According to hybrid DFT (HSE06), Se-site C in free-standing 1T-PtSe<sub>2</sub> single layer (remark: such sites, shapes and spins missed their lab check) has a N_↑ − N_↓ (q = -1) of 1 Bohr magnetons, a distance from C to the nearest Pt atom, charge state q = -1 of 2.10 angstrom and a Bader net charge on carbon in charge state -1 of -0.33 e.
At the hybrid DFT (HSE06) level, interstitial H near the interface of SiO2 on Si(001) (model 2) (1.9 Å into the Si from interface 2, bonded to 2 Si at charge +1, bonded to 1 Si at charge -1) (remark: one site in one model) shows a total spin moment in charge state -1 of 0.00 Bohr magnetons, a minimum bond length at the H atom (H–Si bond), charge state -1 of 1.547 angstrom and a Q(H) from IAO analysis, charge state -1 of -0.20 e.